DFT results

Within PET-OMAD-S (machine-learned potential), orthorhombic SiGeO₄ [Cmmm] (1 + 1 superlattice) is found to have a cell volume per atom of 9 Å³ per atom. Within rev-vdW-DF2, trigonal MoWTe₂Se₂ [P3m1] (1 + 1 superlattice) is found to have a cell volume per atom of 23 Å³ per atom.